Computed values

Formula  Space group  Case  Method  Remark  Result
LaYOs4  F-43m  Zr substituting for Y, 1 in 4  TM  doubtful: it includes the strain energy of another functional's geometry  ΔE<sub>sub</sub> -0.02 eV
FeNiZn2  P4/mmm  -  r²SCAN+rVV10  -  mean density of states in a window of roughly ±0.2 eV centred on E<sub>F</sub> 0.422 states/eV per atom; ⟨v<sub>F</sub>⟩ 4.966 10⁵ m/s; spin polarisation of the electronic states near the Fermi level -32.75 %; largest local magnetic moment (spin contribution) 2.805 μ_B
LaBiO<sub>2</sub>Te  I4mm  (100) surface, 4.0 Å thin film  HSE03  -  theoretical bandgap 2.11 eV
zirconium titanium nitride Zr<sub>4</sub>Ti<sub>3</sub>N<sub>7</sub>  P-1  neutral nitrogen vacancy defect (next to 6 Zr), relative to the pure elements, supercell of 28 atoms  PET-MAD-S 1.6 (machine-learned potential)  -  defect formation energy 2.92 eV
MnFe<sub>3</sub>Co intermetallic  Cmmm  (010) surface, 9.9 Å thin film  r2SCAN  doubtful  WF 4.92 eV
Sr<sub>3</sub>Sc<sub>2</sub>Cu<sub>2</sub>O<sub>5</sub>Se<sub>2</sub>  I4/mmm  substitutional bismuth on the selenium site, 1/4 substitution  optB88-vdW  doubtful: it includes the strain energy of another functional's geometry  ΔE<sub>sub</sub> 2.51 eV
Sc3Ru3Ge2Si  P-62m  neutral Ru vacancy, 27-atom cell, from the pure elements  SevenNet-0 (machine-learned potential)  -  defect formation energy 1.54 eV
MgCu<sub>2</sub> intermetallic  P6<sub>3</sub>/mmc  substitutional manganese on the magnesium site, 1/12 substitution  HSE06  -  mean density of states in a window of roughly ±0.4 eV centred on E<sub>F</sub> 0.293 states/eV per atom; spin polarisation of the electronic states near the Fermi level -2.61 %; total spin moment m<sub>s</sub> of the cell 4.847 μ_B; largest local magnetic moment (spin contribution) 4.627 μ_B